Compound, Symmetry, System, Functional, Remark, Result
Ba3Ti2MoO9 (barium titanium molybdenum oxide), P-3m1, "neutral missing Ti atom, 30-atom supercell", DFT (PBEsol), -, density of states within about 0.4 eV of the Fermi level 0.002 states/eV per atom
TiTaAl4 intermetallic, Cmcm, -, DFT (PBEsol), without LO-TO splitting, highest zone-center phonon 368 cm⁻¹
Ga2Al5N7 (gallium aluminum nitride), C2/m, -, r²SCAN+D3(BJ)+SOC, -, calculated smallest direct gap 3.971 eV
Fe3Co2Pt, P-3m1, "(10-10) surface, 10.5 Å film", hybrid DFT (HSE06), -, calculated band gap 0.00 eV
Sc2Ru4GaAl intermetallic, P4/mmm, "neutral Ru-on-Sc antisite defect (site 1 of 2), 32-atom supercell", DFT (r2SCAN), -, mean outward shift of the defect site's first shell of neighbours -0.080 Å; largest shift of a host atom 0.080 Å
MgCdSSe, P4/mmm, -, DFT (PBEsol), -, volume 20.1 Å³ per atom
MnPtCu2 intermetallic, P4/mmm, "Pt-site Co, 1/8 substitution", DFT (PBEsol), -, density of states within about 0.4 eV of the Fermi level 0.409 states/eV per atom; spin polarisation near the Fermi level -23.40 %; net spin moment of the cell 36.45 μB; largest spin moment on one atom 3.818 μB
ilmenite nickel(II) titanate, -, "Ni-site Pb, 1/8 substitution", OFR2, not the ground state, net spin moment of the cell 14 μB; largest spin moment on one atom 1.586 μB